DFT results

| formula | symmetry | functional | remark | magnetization M [Bohr magnetons per atom] |
|---|---|---|---|---|
| Mn<sub>2</sub>CuTe<sub>4</sub> | Fd-3m, no. 227 | r2SCAN | - | 1.02 |
| RbIO<sub>4</sub> | I4<sub>1</sub>/amd, no. 141 | r2SCAN | - | 0.00 |
| Ga<sub>4</sub>Ni<sub>3</sub> | P4/mmm, no. 123 | r2SCAN | - | 0.00 |
| LiBS<sub>2</sub>O<sub>8</sub> | P-4, no. 81 | r2SCAN | - | 0.00 |
| MnCuKSe<sub>2</sub> | I-4m2, no. 119 | r2SCAN | - | 0.00 |
| TiAlCdGdO<sub>6</sub> | Pc, no. 7 | r2SCAN+U | the magnetic order is undecided | 0.70 |
| NaBiTi2O6 | R3 | r2SCAN+rVV10 | - | 0.00 |
| WCdSr<sub>2</sub>O<sub>6</sub> | R-3, no. 148 | r2SCAN+rVV10 | - | 0.00 |
| NiLaAsO | P4/nmm, no. 129 | r2SCAN | - | 0.00 |
| NdMnGe | Pnma | r2SCAN | 4f moments left out | 0.00 |
| Cs2NaVS4 | Fddd | r2SCAN+rVV10 | - | 0.00 |
| MnSeS | Pmn2<sub>1</sub>, no. 31 | r2SCAN | - | 0.00 |
| WO<sub>3</sub> | I4/mcm, no. 140 | PBEsol | - | 0.00 |
| PbBaRa | Pnma, no. 62 | r2SCAN+rVV10 | - | 0.00 |
| Sn<sub>2</sub>OF<sub>2</sub> | C2/m, no. 12 | HSE06+D3 | - | 0.00 |
| Ba3CrSbO3 | P63/m | r2SCAN+rVV10 | - | 0.00 |
| NiGdGe | Pnma, no. 62 | r2SCAN | - | 0.00 |
| Zr<sub>3</sub>S<sub>4</sub> | Cmmm, no. 65 | r2SCAN | - | 0.00 |
| BiGdBa<sub>2</sub>O<sub>6</sub> | Fm-3m, no. 225 | r2SCAN | the magnetic order is undecided | 0.00 |
| Zn<sub>2</sub>TlLiS<sub>4</sub> | I-4, no. 82 | r2SCAN+rVV10 | - | 0.00 |
| TiLi<sub>2</sub>K<sub>2</sub>S<sub>4</sub> | Ccce, no. 68 | HSEsol | - | 0.00 |
| Fe<sub>2</sub>TiSc | Fm-3m, no. 225 | r2SCAN | - | 0.53 |
| Be<sub>2</sub>Pt<sub>3</sub>La | P6/mmm, no. 191 | PBE | - | 0.00 |
| BiSrF<sub>6</sub> | Cmme, no. 67 | r2SCAN | - | 0.00 |